Calculated properties

Crystal  Space group  Method  E_mix (ref. Ti3Pd3Ge2Si and Ti3Pt3Ge2Si, both P-62m) [meV/atom]
Pt2PdTi3Ge2Si  Amm2, No. 38  r2SCAN-L  -4.881